Relaxed structures from a DFT study of interstitial O near the interface of monoclinic HfO2(001) on amorphous SiO2

They can include metastable forms and reference structures, such as a clean host or a free molecule. Learned potentials proposed many of the starting structures, and made any amorphous part.

A periodic cell (Hf100O357Si78, charge +1, net moment 1 μB), relaxed in HSE06:
535
Lattice="11.5873 11.5557 0 -11.3424 11.5557 0 0 0 26.6217" pbc="T T T"
O 0.53 4.078 0.047
O -0.961 1.829 0.099
O 2.879 8.639 0.085
O -3.529 8.826 0.1
O 7.942 8.834 0.102
O -8.013 11.317 0.089
O 3.453 11.316 0.096
O -0.855 13.375 0.097
O 0.647 15.622 0.058
O 3.004 20.188 0.094
O 1.179 6.738 0.203
O 1.306 18.282 0.22
O -5.201 15.707 0.308
O 6.27 15.696 0.304
O -1.826 5.287 0.522
O 0.584 9.315 0.467
O -8.561 13.847 0.513
O 2.899 13.842 0.515
O -1.704 16.842 0.538
O 0.715 20.853 0.506
Hf 5.711 11.389 0.626
O -3.92 11.826 0.579
O 7.592 11.818 0.606
Hf -5.807 11.391 0.67
O -6.019 7.004 0.766
O 5.453 7.016 0.771
Hf 3.542 6.777 0.946
Hf -1.473 8.991 0.936
Hf 3.659 18.326 0.954
Hf -1.338 20.562 0.97
Hf 0.788 2.232 1.217
Hf -3.711 4.495 1.233
Hf 0.897 13.777 1.215
Hf -3.601 16.051 1.242
Hf 9.264 12.34 1.396
Hf -2.271 12.361 1.365
Hf -6.623 14.741 1.387
Hf 4.851 14.743 1.381
Hf -9.068 10.092 1.55
Hf 2.412 10.084 1.54
Hf 0.131 5.585 1.576
Hf 0.252 17.131 1.59
Hf -4.652 7.988 1.674
Hf 6.821 8 1.675
O 3.615 4.899 1.757
O -10.148 11.867 1.777
O 1.314 11.863 1.807
O -3.049 14.244 1.803
O 8.453 14.254 1.808
O 3.742 16.437 1.771
O -5.609 9.731 1.894
O 5.84 9.741 1.872
O -0.842 7.35 1.994
O -0.704 18.901 2.011
O -1.373 10.695 2.369
O 10.137 10.689 2.394
O -5.875 13.002 2.364
O 5.637 13.005 2.364
O 0.918 3.779 2.538
O -3.722 6.165 2.457
O -3.599 17.727 2.463
O -8.19 8.347 2.568
O 3.282 8.378 2.572
O 1.031 15.306 2.551
O -0.634 1.75 2.737
O -2.855 8.666 2.711
O 8.623 8.668 2.713
O -0.554 13.298 2.724
O 1.683 6.274 2.814
O -7.612 10.957 2.777
O 3.845 10.974 2.813
O -5.036 15.576 2.829
O 6.433 15.573 2.822
O 1.806 17.803 2.83
O -1.127 5.12 3.227
O 1.13 9.655 3.155
O -7.794 14.41 3.23
O 3.655 14.358 3.226
O -1.007 16.661 3.241
O -3.219 12.101 3.263
O 8.293 12.123 3.275
O 1.371 21.289 3.272
O -5.583 7.578 3.49
O 5.897 7.593 3.494
Hf 0.15 11.475 3.55
Hf 2.632 4.62 3.69
Hf -1.974 6.966 3.704
Hf -6.65 9.339 3.745
Hf -11.12 11.56 3.654
Hf -4.203 13.845 3.688
Hf 7.346 13.88 3.679
Hf 2.755 16.153 3.697
Hf -1.847 18.522 3.71
Hf 4.849 9.355 3.752
Hf -7.372 12.606 4.03
Hf 4.308 12.616 3.993
Hf 1.761 7.915 4.133
Hf -2.871 10.282 4.104
Hf 8.681 10.304 4.091
Hf 1.884 19.479 4.132
Hf -0.577 3.362 4.157
Hf -5.146 5.688 4.178
Hf -0.481 14.895 4.16
Hf -5.022 17.249 4.175
O 2.154 12.321 4.338
O 6.673 10.047 4.446
O -9.403 12.35 4.41
O -2.577 3.057 4.516
O 4.326 5.405 4.475
O -4.843 10.018 4.478
O -2.475 14.564 4.516
O 4.446 16.925 4.487
O -0.248 7.553 4.568
O -0.117 19.105 4.574
O 1.865 11.099 4.816
O -0.994 10.533 5.021
O 10.559 10.554 5.045
O -5.483 12.872 5.035
O 6.07 12.901 5.037
O 1.322 3.647 5.101
O -3.247 5.933 5.114
O 1.45 15.156 5.108
O -3.117 17.481 5.118
O -7.83 8.242 5.159
O 3.644 8.287 5.151
O -0.302 1.475 5.337
O -7.102 10.721 5.348
O -0.102 12.976 5.321
O 2.074 6.09 5.407
O -2.53 8.379 5.367
O 4.447 10.762 5.354
O -4.728 15.334 5.385
O 6.745 15.353 5.39
O 2.188 17.618 5.417
O -2.386 19.942 5.366
O 1.358 8.934 5.935
O -3.206 11.31 5.925
O 8.305 11.3 5.918
O -7.742 13.601 5.903
O 3.732 13.594 5.86
O 1.484 20.521 5.92
O -0.953 4.392 5.958
O -5.512 6.598 6.047
O 5.962 6.601 6.045
O -0.827 15.922 5.959
Hf 1.601 1.743 6.289
Hf -0.623 8.615 6.343
Hf -5.205 10.969 6.311
Hf 6.32 10.956 6.315
Hf -2.857 15.611 6.349
Hf -0.494 20.192 6.341
Hf -2.971 4.071 6.356
Hf 3.934 6.372 6.375
Hf 1.722 13.399 6.388
Hf 4.051 17.916 6.381
Hf -8.366 9.656 6.749
Hf 3.11 9.689 6.731
Hf -1.443 11.976 6.697
Hf 10.038 11.987 6.716
Hf -6.026 14.316 6.72
Hf 5.447 14.323 6.724
Hf 0.78 5.075 6.793
Hf -3.773 7.354 6.794
Hf 0.884 16.661 6.802
Hf -3.635 18.902 6.794
O -9.332 11.447 7.04
O 4.37 4.545 7.137
O -4.753 9.131 7.108
O 6.73 9.124 7.103
O 2.203 11.529 7.09
O -2.356 13.793 7.134
O 9.094 13.8 7.133
O -0.155 6.858 7.237
O 4.492 16.095 7.153
O -0.028 18.425 7.243
O -0.564 10.3 7.616
O -0.463 21.842 7.645
O 1.655 3.362 7.712
O 3.998 7.983 7.748
O -5.137 12.612 7.661
O 6.326 12.616 7.657
O 1.774 14.936 7.73
O -2.892 5.666 7.771
O -7.466 7.961 7.768
O -2.764 17.211 7.768
O -6.684 10.524 7.934
O 4.796 10.52 7.934
O 0.108 1.296 7.951
O 2.457 5.93 8.034
O -2.106 8.207 8.027
O 0.233 12.875 7.956
O -4.31 15.179 7.991
O 7.143 15.187 7.997
O 2.573 17.474 8.049
O -1.987 19.754 8.033
O 2.02 9.334 8.494
O -2.505 11.641 8.507
O 8.945 11.643 8.513
O -7.059 13.999 8.538
O 4.379 13.987 8.521
O 2.131 20.862 8.512
O -0.302 4.717 8.62
O -0.185 16.276 8.626
O -4.8 7.039 8.682
O 6.668 7.036 8.674
Hf -5.799 8.811 8.946
Hf 5.668 8.811 8.943
Hf -10.376 11.12 8.881
Hf 1.086 11.13 8.889
Hf -3.43 13.428 8.905
Hf 8.036 13.434 8.906
Hf 3.324 4.218 8.975
Hf 3.462 15.78 8.999
Hf -1.231 6.519 9.071
Hf -1.117 18.08 9.084
Hf -6.643 12.162 9.291
Hf 4.82 12.158 9.287
Hf 0.162 2.901 9.378
Hf -4.36 5.214 9.447
Hf 2.491 7.575 9.445
Hf -2.092 9.837 9.363
Hf 9.377 9.84 9.362
Hf 0.264 14.469 9.409
Hf -4.243 16.765 9.441
Hf 2.613 19.118 9.466
O -4.074 9.542 9.731
O 7.39 9.542 9.728
O -8.638 11.824 9.664
O 2.827 11.815 9.684
O -1.825 2.445 9.867
O 0.532 7.119 9.914
O -1.71 13.995 9.882
O 5.223 16.449 9.874
O -6.246 16.453 9.86
O 0.651 18.659 9.93
O -0.212 10.149 10.193
O -0.087 21.697 10.202
O 2.025 3.188 10.305
O -4.754 12.406 10.253
O 6.704 12.409 10.251
O 2.139 14.753 10.311
O -2.497 5.381 10.393
O -7.036 7.745 10.394
O 4.424 7.745 10.378
O -2.38 16.935 10.397
O -6.326 10.236 10.515
O 5.139 10.236 10.514
O -4.008 14.852 10.534
O 7.463 14.853 10.534
O 0.465 0.999 10.55
O 2.834 5.612 10.63
O 0.588 12.559 10.555
O 2.965 17.167 10.649
O -1.767 7.92 10.726
O -1.648 19.474 10.73
O 2.111 8.845 11.098
O -2.497 10.959 11.134
O 8.969 10.96 11.134
O -7.026 13.182 11.068
O 4.437 13.197 11.06
O 2.234 20.389 11.114
O -0.209 3.873 11.254
O -0.097 15.431 11.269
O -4.746 6.124 11.518
Hf -9.025 12.773 11.532
Hf 2.444 12.775 11.538
O -4.628 17.68 11.513
Hf -2.245 3.627 11.591
Hf 4.707 5.928 11.626
Hf -4.404 10.463 11.608
Hf 7.062 10.466 11.605
Hf -2.138 15.186 11.601
Hf 4.836 17.486 11.645
Hf 0.117 8.25 11.712
Hf 0.237 19.806 11.72
Hf -0.713 11.541 11.838
Hf 10.756 11.537 11.836
Hf -5.217 13.759 11.798
Hf 6.251 13.763 11.798
Hf -7.609 9.471 11.905
Hf 3.853 9.476 11.899
Hf 1.557 4.599 12.033
Hf 1.677 16.159 12.048
O -8.447 11.143 12.337
O 3.026 11.149 12.35
Hf -3.052 7.036 12.397
O -3.94 8.765 12.376
O 7.522 8.766 12.375
Hf -2.937 18.594 12.397
O -6.334 15.419 12.489
O 5.133 15.423 12.498
O 1.465 6.877 12.568
O 1.586 18.427 12.582
O -0.451 9.838 12.699
O -0.334 21.393 12.708
O 2.542 2.897 12.847
O -1.712 13.211 12.8
O 9.756 13.211 12.795
O -4.139 12.23 12.878
O 7.327 12.234 12.875
O 2.666 14.456 12.852
O -7.457 7.704 12.998
O 4.005 7.709 12.987
O -3.733 14.628 13.045
O 7.737 14.631 13.042
O -2.116 4.949 13.083
O -6.013 10.514 13.087
O 5.456 10.515 13.084
O -2.003 16.505 13.091
O -0.98 7.072 13.176
O -10.653 12.209 13.155
O 0.813 12.21 13.154
O -0.862 18.625 13.177
O 3.287 5.394 13.268
O 3.407 16.947 13.284
Si -7.346 14.671 13.546
O 0.472 4.784 13.649
Si 2.717 6.886 13.587
O -6.562 13.163 13.597
O 4.902 13.162 13.593
Si 8.369 13.265 13.647
Si 4.121 14.67 13.551
Si 2.84 18.441 13.599
Si -3.099 13.261 13.651
O 0.586 16.336 13.659
Si -0.88 5.582 13.939
Si -0.765 17.138 13.945
Si -6.313 11.616 14.238
Si 5.154 11.615 14.235
O 1.599 9.823 14.266
O 1.72 21.382 14.27
O -3.391 6.928 14.369
O -3.271 18.489 14.37
Si -10.644 11.285 14.473
Si 0.824 11.282 14.469
O 2.305 7.41 15.061
O -0.684 11.016 15.052
O 10.78 11.019 15.059
O -7.551 11.068 15.072
O 3.918 11.065 15.07
O -7.449 15.077 15.059
O 4.016 15.067 15.066
O 2.428 18.969 15.071
O -3.148 13.237 15.271
O 8.32 13.238 15.268
O -5.208 11.811 15.384
O 6.258 11.814 15.382
O -1.062 5.368 15.534
Si 1.616 8.802 15.538
O -0.946 16.93 15.54
Si 1.736 20.361 15.542
O -2.496 9.099 15.561
O 8.965 9.104 15.567
O -9.838 11.965 15.723
O 1.629 11.96 15.72
Si -3.233 7.654 15.782
Si -3.116 19.215 15.783
O 0.073 8.65 15.965
Si -1.112 9.771 16.012
O 0.192 20.206 15.965
Si -0.991 21.329 16.017
Si -4.456 12.944 16.238
Si 7.013 12.945 16.236
Si -8.569 11.133 16.306
Si 2.9 11.13 16.304
O -4.689 7.849 16.428
O 6.768 7.852 16.424
O -5.346 14.297 16.437
O 6.126 14.299 16.439
Si -6.737 15.142 16.495
Si 4.732 15.141 16.498
O -9.007 9.604 16.681
O 2.463 9.6 16.676
O 4.778 5.16 16.785
O 4.9 16.717 16.781
O -2.427 6.879 16.983
O -2.314 18.439 16.987
Si -1.205 5.831 17.074
Si -1.09 17.393 17.079
O -1.235 10.331 17.503
O 10.235 10.327 17.511
O -7.811 14.527 17.519
O 3.661 14.528 17.526
O 0.164 6.54 17.559
O -7.932 11.885 17.57
O 3.535 11.884 17.566
O 0.276 18.107 17.566
O -6.888 7.71 17.658
O 4.577 7.708 17.668
O -4.14 12.334 17.697
O 7.328 12.332 17.695
Si -5.379 8.315 17.793
Si 6.086 8.314 17.795
Si 4.205 6.148 17.939
O -5.14 9.899 17.875
O 6.325 9.899 17.877
Si 4.323 17.708 17.93
O 2.628 5.986 18.133
O 2.744 17.552 18.117
O -1.444 4.668 18.219
O -1.325 16.228 18.222
Si 3.201 13.249 18.378
Si -8.264 13.251 18.38
O 1.506 1.711 18.709
Si -4.431 11.084 18.716
Si 7.036 11.083 18.716
O 1.627 13.265 18.699
Si 1.204 6.359 18.772
Si 1.325 17.918 18.77
Si -1.401 10.59 19.072
Si 10.066 10.589 19.079
O -4.814 7.694 19.194
O 6.661 7.692 19.191
O 4.982 5.661 19.267
O 5.092 17.221 19.262
O -2.996 10.697 19.375
O 8.47 10.697 19.378
O -0.597 11.931 19.448
O 10.868 11.932 19.454
O 1.327 7.716 19.618
O 1.45 19.27 19.625
Si -0.752 4.374 19.689
O 0.652 5.18 19.727
O -7.362 13.287 19.7
O 4.096 13.28 19.703
Si -0.625 15.929 19.686
O 0.781 16.732 19.72
Si 0.39 1.466 19.86
O -0.717 9.385 19.914
O -5.514 11.388 19.87
O 5.951 11.387 19.87
Si 0.512 13.021 19.851
O -0.593 20.942 19.927
O -0.44 2.832 20.005
O -0.317 14.386 19.995
Si -5.328 6.432 20.059
Si 6.15 6.432 20.06
O -4.092 5.448 20.326
O -3.955 17.005 20.328
Si 0.726 8.914 20.486
O -9.643 10.119 20.457
O 1.819 10.119 20.452
Si 0.852 20.469 20.495
Si -6.521 12.338 20.689
Si 4.942 12.334 20.689
O -1.677 4.857 20.928
O -1.542 16.41 20.932
O -10.154 12.548 21.21
O 1.312 12.551 21.202
O -6.005 6.819 21.49
O 5.478 6.823 21.491
O -5.508 13.262 21.526
O 5.955 13.26 21.523
Si -3.142 5.004 21.552
Si -9.262 11.229 21.587
Si 2.198 11.229 21.582
O -7.66 11.538 21.554
O 3.803 11.534 21.556
Si -3.009 16.554 21.553
O 0.545 8.472 22.039
O -6.113 15.748 21.988
O 5.341 15.743 21.989
O 0.679 20.024 22.048
O -3.59 15.136 22.145
O 7.867 15.141 22.147
Si 6.367 14.55 22.373
Si -5.092 14.551 22.374
Si 5.04 5.696 22.565
Si 5.149 17.247 22.564
O -3.175 6.175 22.696
O -3.036 17.721 22.702
O -9.738 10.592 23.023
O 1.71 10.599 23.017
O 3.549 5.826 23.105
O 3.659 17.371 23.11
Si 0.747 9.32 23.396
Si 0.884 20.871 23.406
O -5.473 5.82 23.857
O -5.281 14.034 23.908
O 6.178 14.026 23.905
O -5.339 17.378 23.859
Si -4.081 6.588 23.988
O -0.687 9.791 23.955
Si -3.942 18.138 23.991
O -0.547 21.351 23.961
O 7.135 8.148 24.245
O -4.355 8.15 24.254
O -1.209 12.236 24.323
O 10.265 12.241 24.33
O -0.209 2.967 24.41
O 1.704 4.689 24.358
O -0.099 14.518 24.417
O 1.825 16.222 24.368
O -3.192 10.393 24.483
O 8.299 10.393 24.485
Si 3.218 5.172 24.555
O 1.346 8.389 24.576
O -7.812 12.979 24.584
O 3.649 12.972 24.59
Si 3.335 16.717 24.562
O 1.468 19.942 24.594
O -0.768 5.472 24.749
Si -1.665 10.747 24.788
Si 9.823 10.751 24.797
O -0.64 17.031 24.767
Si -6.538 13.983 24.896
Si 4.923 13.976 24.895
O -7.215 15.436 24.931
O 4.251 15.429 24.94
Si 0.334 4.346 25.058
Si 0.451 15.894 25.068
Si -0.36 1.598 25.202
Si -0.25 13.146 25.201
O -3.332 6.005 25.311
Si -4.198 9.398 25.285
Si 7.295 9.393 25.276
O -3.201 17.564 25.32
O 3.452 6.21 25.713
O -5.529 10.175 25.718
O 5.961 10.183 25.684
O -10.207 12.619 25.678
O 1.248 12.614 25.689
O 3.565 17.754 25.72
Si -1.788 6.186 25.765
Si -1.66 17.748 25.785
O -1.332 7.694 25.994
Si -8.573 12.646 25.976
Si 2.886 12.64 25.982
O -1.2 19.254 26.017
Si 1.385 8.211 26.172
Si 1.509 19.758 26.19
O -1.515 10.751 26.409
O 9.977 10.752 26.418
O -6.145 13.378 26.369
O 5.328 13.37 26.368
